* hydroxylated monoclinic HfO2(-111) surface (2.3 terminal OH/nm², 2.3 bridging OH/nm²), N atom (in C6H18N3Sn; bonded to 2 C and Sn) of the adsorbed product of the step O-H* + Sn(NMe2)4 → O-Sn(NMe2)3* + HNMe2, coverage 0.76 per nm²: r²SCAN ΔSCF on r²SCAN+rVV10 geometries (remark: not checked against measurements; the product may have lower forms) core-level N 1s binding-energy shift (relative to N bonded to 2 C and Sn in gaseous Sn(NMe2)4) -0.44 eV, initial-state part of the N 1s shift (relative to N bonded to 2 C and Sn in gaseous Sn(NMe2)4) 0.41 eV, final-state (screening) part of the N 1s shift (relative to N bonded to 2 C and Sn in gaseous Sn(NMe2)4) -0.85 eV